Simulation summary

L12-ordered Fe3Pt, (111) face, 8.5 Å thin film
functional: PW91
remark: doubtful: it includes the strain energy of another functional's geometry
surface formation energy: 2.06 J/m^2

O6Pb2TiZr (Amm2), (010) face, 4.0 Å thin film
functional: MACE-MPA-0+D3(BJ) (machine-learned potential)
surface formation energy: 1.20 J/m^2

fluorite-type CoSi2 (Fm-3m), (111) face, 18.4 Å thin film
functional: DFT (r2SCAN)
surface formation energy: 1.71 J/m^2

InN2Sc (P4/mmm), (110) face, 9.1 Å thin film
functional: DFT-PBE
remark: doubtful: it includes the strain energy of another functional's geometry
surface formation energy: 0.79 J/m^2

A-type O3Y2 (P-3m1), (11-20) face, 11.0 Å thin film
functional: DFT (LDA)
remark: doubtful: it includes the strain energy of another functional's geometry
surface formation energy: 1.78 J/m^2
measured: O3Y2 (cubic, Ia-3): mean surface energy = 1.66 J/m² (surface enthalpy)

MoSi2-type Ti2Zn (I4/mmm), (110) face, 10.6 Å thin film
functional: RPBE
remark: doubtful: it includes the strain energy of another functional's geometry
surface formation energy: 1.99 J/m^2

Cd2HgMgSe4 (Cm), (010) face, 4.3 Å thin film
functional: DFT-PBEsol
surface formation energy: 0.29 J/m^2

LiNb2O5 (Pmmn), (010) face, 6.1 Å thin film
functional: DFT-PBEsol
surface formation energy: 1.02 J/m^2

ZrTa2C3 (Pmmn), (010) surface, 4.6 Å film
functional: DFT (r2SCAN)
remark: doubtful: it includes the strain energy of another functional's geometry
surface formation energy: 1.81 J/m^2

C2GeSi5 (R3m), (11-20) face, 8.2 Å thin film
functional: PET-OMat-S (machine-learned potential)
surface formation energy: 0.69 J/m^2

InN, (11-20) face, 7.0 Å thin film
functional: DFT (LDA)
surface formation energy: 1.61 J/m^2

B8MnV (P2/m), (110) face, 7.4 Å thin film
functional: MACE-MPA-0 (machine-learned potential)
surface formation energy: 2.23 J/m^2

2H-AlP, (10-10) face, 13.5 Å thin film
functional: AM05
remark: doubtful: it includes the strain energy of another functional's geometry
surface formation energy: 0.79 J/m^2

Mg4OSb2 (I4/mmm), (001) face, 7.2 Å thin film
functional: MACE-MPA-0 (machine-learned potential)
surface formation energy: 0.39 J/m^2

MgTe (F-43m), (110) surface, 11.5 Å film
functional: PBEsol+SOC
remark: doubtful: it includes the strain energy of another functional's geometry
surface formation energy: 0.36 J/m^2

wurtzite InSb, (11-20) face, 7.0 Å thin film
functional: SevenNet-l3i5 (machine-learned potential)
surface formation energy: 0.28 J/m^2

B20 PtAl (P213), (001) surface, 9.8 Å film
functional: DFT-PBE
surface formation energy: 1.38 J/m^2

AlAs3GaIn (P3m1), (11-20) face, 6.3 Å thin film
functional: revPBE+D3(BJ)
remark: doubtful: it includes the strain energy of another functional's geometry
surface formation energy: 0.88 J/m^2

Ge2STe (R3m), (11-20) face, 8.0 Å thin film
functional: PET-OMat-S (machine-learned potential)
surface formation energy: 0.14 J/m^2

O5Ta2 (Pmmn), (010) face, 13.1 Å thin film
functional: revPBE
remark: doubtful: it includes the strain energy of another functional's geometry
surface formation energy: 0.51 J/m^2

TiNiAl2 (I4/mmm), (100) surface, 4.3 Å film
functional: DFT (LDA)
remark: doubtful: it includes the strain energy of another functional's geometry
surface formation energy: 1.70 J/m^2

Al3In (I4/mmm), (100) surface, 4.2 Å film
functional: DFT-PBE
surface formation energy: 0.65 J/m^2

Ga2PSb (P3m1), (11-20) surface, 6.1 Å film
functional: MACE-MPA-0 (machine-learned potential)
surface formation energy: 0.39 J/m^2

Sb4SeTe5 (C2/m), (010) face, 6.3 Å thin film
functional: PBE+D3(BJ)
remark: doubtful: it includes the strain energy of another functional's geometry
surface formation energy: 0.76 J/m^2

rock-salt CaSe (Fm-3m), (001) surface, 11.8 Å film
functional: DFT (r2SCAN)
surface formation energy: 0.45 J/m^2

Cu3In2O6Sc (C2/m), (010) face, 9.8 Å thin film
functional: MACE-MPA-0 (machine-learned potential)
surface formation energy: 0.86 J/m^2

CuRuTi2 (P4/mmm), (110) face, 6.5 Å thin film
functional: rev-vdW-DF2
remark: doubtful: it includes the strain energy of another functional's geometry
surface formation energy: 2.15 J/m^2

CsKTe3 (Cmc21), (110) surface, 20.8 Å film
functional: DFT-PBE
surface formation energy: 0.13 J/m^2

Pd2Pt (I4/mmm), (001) face, 5.9 Å thin film
functional: DFT (r2SCAN)
surface formation energy: 1.78 J/m^2

AuCu3Sn4 (P-3m1), (10-10) face, 3.6 Å thin film
functional: DFT-PBEsol
surface formation energy: 0.74 J/m^2

Mg3F2Br4 (I4/mmm), (100) surface, 11.6 Å film
functional: WC
remark: doubtful: it includes the strain energy of another functional's geometry
surface formation energy: 0.18 J/m^2

GeNiPtSi (Pmm2), (110) face, 7.1 Å thin film
functional: DFT-PBE
remark: doubtful: it includes the strain energy of another functional's geometry
surface formation energy: 0.54 J/m^2